Compound, Space group, Case, Method, Result
Ga2SiO5, Pnnm, -, r²SCAN, lattice thermal conductivity along a at 300 K by the Boltzmann equation in r2SCAN 3.82 W/(m K); lattice thermal conductivity along b at 300 K by the Boltzmann equation in r2SCAN 5.90 W/(m K); lattice thermal conductivity along c at 300 K by the Boltzmann equation in r2SCAN 6.55 W/(m K); free path beyond which half of the heat is carried at 300 K by the Boltzmann equation in r2SCAN 49.8 nm; mean lattice thermal conductivity with one isotope of each element at 300 K by the Boltzmann equation in r2SCAN 5.46 W/(m K); share of the heat-carrying phonons' scattering that is by four-phonon collisions at 300 K by the Boltzmann equation in r2SCAN 12.0 %
Pd6Au3In, P21/m, start: PBEsol, G0W0@PBEsol, lifetime of electrons at 2 eV by G0W0 from PBEsol 9.0 fs; inelastic mean free path of electrons at 2 eV by G0W0 from PBEsol 8.2 nm; lifetime of holes at 2 eV by G0W0 from PBEsol 2.3 fs; inelastic mean free path of holes at 2 eV by G0W0 from PBEsol 0.4 nm; inelastic mean free path of electrons at 5 eV by G0W0 from PBEsol 1.85 nm
ZrTaN, P4/nmm, -, r²SCAN, density 10.96 g/cm³; energy above competing phases 33 meV/atom; cohesive energy 7.39 eV/atom; states at Fermi level 0.47 per eV per atom
Mg2CdZnS4, Pmn21, -, HSE06, theoretical band gap 3.54 eV